Simulation summary

Sb(SO4)F (space group Cc), element: Sb / r²SCAN, calibrated / δ_IS(¹²¹Sb): -7.60 mm/s
YSbBr6 (space group No. 149) / r²SCAN+rVV10, calibrated / δ_IS(¹²¹Sb): -9.74 mm/s
CoSb2O3Br2 (space group No. 2) / r²SCAN+rVV10, calibrated / δ_IS(¹²¹Sb): -4.79 mm/s